Simulation summary

Compound & Space group & Functional & V/N [Å³/atom] \\
\hline
Mn2Se3 & P21/m & PBEsol & 17.7 \\